First-principles data

[PET-OMat-S (machine-learned potential)] orthorhombic Gd2Ni8SnGe (Immm): volume = 14.8 Å³/atom
[hybrid DFT (HSE06)] orthorhombic MgTiPd4 (Cmmm) (remark: without LO-TO splitting): top optical phonon = 320 cm-1
[DFT (PBEsol)] monoclinic In7AlAs2Sb6 (Pm): volume = 32.2 Å³/atom
[Stillinger-Weber (force field)] tetragonal CdZn3S4 (P-4m2): bulk modulus = 75 GPa
[rVV10] triclinic BiSb3P4Se4 (P1): volume = 29.0 Å³/atom
[HISS] USbAsO6, ultrathin sheet, +1% biaxial strain in its plane: theoretical smallest direct gap = 4.617 eV
[SOGGA11] cubic KTlRuF6 (F-43m): spin polarisation near the Fermi level = -100 %, largest spin moment on one atom = 1.497 μB
[DFT (PBEsol)] tetragonal CmSe2 (P4/nmm): volume = 22.7 Å³/atom
[hybrid DFT (HSE06)] monoclinic HgN2 (C2/m): theoretical band gap = 1.04 eV
[PBEsol+SOC] tetragonal TiFeN (P4/nmm): net moment = 0.75 μB/atom
[PET-OMAD-S (machine-learned potential)] tetragonal Mo2VSi2 (P4/mbm): energy of formation = -0.40 eV/atom
[SevenNet-l3i5 (machine-learned potential)] monoclinic Ti3MoSi4 (Pm): lowest optical phonon at the zone centre (negative if imaginary) = 140.8 cm⁻¹
[hybrid DFT (HSE06)] hexagonal CdSc2HfO6 (P-6m2) (remark: doubtful: it includes the strain energy of another functional's geometry): energy of formation = -2.86 eV/atom
[PBEsol+SOC] rhombohedral Sr8Ir4CoPt3 (R3m): density of states within about 0.4 eV of the Fermi level = 0.785 states/eV per atom, largest spin moment on one atom = 1.319 μB, largest orbital moment on one atom, in size = 0.062 μB
[MGGAC] monoclinic HfTaTi2O8 (C2/m): net moment = 0.08 μB/atom
[MACE-MPA-0 (machine-learned potential)] tetragonal FeCo4Zn2Sn (P4/mmm): energy of formation = 0.00 eV/atom
[v2-sregTM] rhombohedral As2S2Se (R3m): mean electron mass = 0.21 m_e
[PBEsol+DMFT] tetragonal Mo4Ru3Co (I4/mmm): largest lasting moment of a d shell in the paramagnet = 0.299 μB, largest instantaneous moment of a d shell = 1.765 μB, mass enhancement of the quasiparticles = 1.239
[DFT (r2SCAN)] cubic Fe3Pt (Pm-3n), spins parallel: theoretical band gap = 0.00 eV
[GW (G0W0@PBEsol)] orthorhombic C2Cl4N3P (Cmcm): theoretical smallest direct gap = 6.152 eV
[AM05] rhombohedral SrFeBi2O6 (R3), spins up-up-down: largest spin moment on one atom = 3.530 μB, energy relative to the parallel start = 5.131 meV per Fe atom
[Stillinger-Weber (force field)] Cd3HgTe4 (Pc): volume = 33.9 Å³/atom
[hybrid DFT (HSE06)] rhombohedral CsBiSSe (R3m), -1.6% biaxial strain in the (0001) plane: lattice constant a = 4.190 Å, lattice constant c = 24.94 Å, density = 5.950 g/cm³, mean distance to the nearest neighbour = 3.029 Å, shortest distance from Cs to its first shell of neighbours = 3.455 Å, longest distance from Cs to its first shell of neighbours = 3.590 Å
[HSE06@PBE] orthorhombic Al4GaNP4 (Imm2): theoretical band gap = 1.34 eV